Computed values

Task: estimate the PBE result for the (112̄0) surface plane of trigonal ZrTaNb₂N₄ (No. 156) (7.5 Å thick film) (remark: doubtful: it includes the strain energy of another functional's geometry).
Answer: surface energy 2.49 J m-2

Task: estimate the PBEsol result for the (112̄0) surface plane of rhombohedral In₃Al₂AsSb₄ (No. 160) (4.4 Å thick film).
Answer: surface energy 0.40 J m-2

Q: What does PBE give for the (010) surface plane of M-YTaO₄ (5.5 Å thick film)?
A: The surface energy is 1.23 J m-2.

Q: What does SevenNet-0 (machine-learned potential) give for the (100) surface plane of orthorhombic CdZn₂S₂Se (No. 44) (4.0 Å thick film)?
A: The surface energy is 0.27 J m-2.

Q: What does PBEsol give for the (001) surface of alpha-cristobalite SiO2 (P41212) (15.8 Å film)?
A: The surface energy is 2.05 J m-2.
In experiments on SiO2 (amorphous), the mean surface energy is 0.26 J/m² (296 K, total surface energy (enthalpy), heat of solution).

Task: estimate the r²SCAN+D3(BJ) result for the (010) surface of In2AlP3 (Cc) (10.5 Å film) (remark: doubtful: it includes the strain energy of another functional's geometry).
Answer: surface energy 0.86 J m-2

Task: estimate the r²SCAN result for the (100) surface plane of orthorhombic TiWO₅ (No. 31) (7.6 Å thick film).
Answer: surface energy 0.56 J m-2

Task: estimate the r²SCAN result for the (11-20) surface of InBPAs (P3m1) (3.7 Å film) (remark: doubtful: it includes the strain energy of another functional's geometry).
Answer: surface energy 0.28 J m-2

Task: estimate the revPBE result for the (100) surface of In5P3Bi2 (I-4m2) (6.6 Å film) (remark: doubtful: it includes the strain energy of another functional's geometry).
Answer: surface energy 0.32 J m-2

Task: estimate the PBE result for the (112̄0) surface plane of delta′-NbN (6.0 Å thick film).
Answer: surface energy 2.49 J m-2

Task: estimate the MEAM (force field) result for the (100) surface plane of monoclinic CoCu₄ (No. 12) (10.9 Å thick film).
Answer: surface energy 1.44 J m-2

Task: estimate the PBE result for the (101̄0) surface plane of rhombohedral TiNbRu₄Al₂ (No. 166) (6.3 Å thick film).
Answer: surface energy 2.69 J m-2

Q: What does PW91 give for the (112̄0) surface plane of hexagonal TaPbSe₂ (No. 187) (6.8 Å thick film) (remark: doubtful: it includes the strain energy of another functional's geometry)?
A: The surface energy is 0.79 J m-2.

Q: What does PBE give for the (110) surface plane of tetragonal ScInN₂ (No. 123) (11.3 Å thick film) (remark: doubtful: it includes the strain energy of another functional's geometry)?
A: The surface energy is 0.76 J m-2.

Task: estimate the MEAM (force field) result for the (110) surface plane of orthorhombic MnFe₂Ni₃ (No. 47) (4.0 Å thick film).
Answer: surface energy 1.82 J m-2

Task: estimate the r²SCAN result for the (112̄0) surface plane of rhombohedral InGa₄As₅ (No. 160) (4.1 Å thick film) (remark: doubtful: it includes the strain energy of another functional's geometry).
Answer: surface energy 0.52 J m-2